{"compound": "Mg2Cd3ZnTe6", "space_group": "Cm", "system": "Li substituting for Mg (site 1 of 2), 16.7% Li", "method": "DFT (r2SCAN)", "remark": "doubtful: the k-mesh, or the interpolation on it, may be too coarse", "calculated widest gap near the Fermi level [eV]": 1.775}
{"compound": "Nb2PdTe6", "system": "2D form", "method": "r2SCAN+SOC", "density of states within about 0.4 eV of the Fermi level [states/eV per atom]": 0.312}
{"compound": "ScIn4GaN6", "space_group": "P3", "system": "neutral Ga-on-In antisite (site 1 of 2), 36-atom cell, from the pure elements", "method": "hybrid DFT (HSE06)", "formation energy [eV]": -1.07}
{"compound": "tetragonal Al2CoFe", "space_group": "I41/amd", "method": "WC", "density of states within about 0.4 eV of the Fermi level [states/eV per atom]": 0.796, "spin polarisation near the Fermi level [%]": -31.78, "largest spin moment on one atom [μB]": 0.437}
{"compound": "rhombohedral SeTe2", "space_group": "R3m", "system": "2D form, 1 layer thick", "method": "vdW-DF-C09", "electron effective mass [electron masses]": 0.11}
{"compound": "rhombohedral La6O12Zr", "space_group": "R-3", "system": "neutral Zr_La defect, relative to the pure elements, supercell of 38 atoms", "method": "vdW-DF2", "remark": "doubtful: it includes the strain energy of another functional's geometry", "formation energy [eV]": -2.48}
{"compound": "tetragonal AuNb3(110) surface", "space_group": "P4/mmm", "system": "d_slab = 4.8 Å", "method": "PET-OMAD-S (machine-learned potential)", "surface energy [J/m²]": 1.90}
{"compound": "Ta6Ag3Au", "space_group": "Amm2", "method": "EAM (force field)", "remark": "doubtful: it relaxed to a cell whose proportions differ from the given one's by over 8%", "volume [Å³ per atom]": 18.2}
{"compound": "FeCoPt2O6", "space_group": "Cmmm", "method": "SevenNet-l3i5 (machine-learned potential)", "volume [Å³ per atom]": 10.9}
{"compound": "orthorhombic Hf5IrNi2", "space_group": "Fmmm", "system": "neutral V_Hf defect (15-fold site), relative to the pure elements, supercell of 32 atoms", "method": "r2SCAN+rVV10", "formation energy [eV]": 2.90}
{"compound": "triclinic CsS2SeTi(100) surface", "space_group": "P-1", "system": "d_slab = 16.1 Å", "method": "HSEsol+SOC", "calculated band gap [eV]": 1.80}
{"compound": "tetragonal Si4VW", "space_group": "P4/mmm", "system": "Ge_Si defect (next to 5 Si, 1 V and 4 W), on 1 of 16 sublattice sites", "method": "DFT-PBEsol", "substitution energy [eV]": 0.67}
{"compound": "Na2PbMnBr6", "space_group": "R3", "system": "neutral Pb-on-Br antisite (site 2 of 2), 30-atom cell, from the pure elements", "method": "DFT-PBEsol", "formation energy [eV]": 3.88}
{"compound": "orthorhombic HfNi2Si(001) surface", "space_group": "Pmma", "system": "d_slab = 12.1 Å", "method": "vdW-DF-cx", "density of states within about 0.2 eV of the Fermi level [states/eV per atom]": 0.738}
{"compound": "hexagonal MnNiSn", "space_group": "P63/mmc", "method": "rMS-RPBEl", "remark": "doubtful: it includes the strain energy of another functional's geometry", "formation energy [eV per atom]": -0.21}
{"compound": "orthorhombic BrF3PdRb2", "space_group": "Amm2", "system": "neutral V_Pd defect, relative to the pure elements, supercell of 28 atoms", "method": "r2SCAN+D3(BJ)-ATM", "formation energy [eV]": 3.13}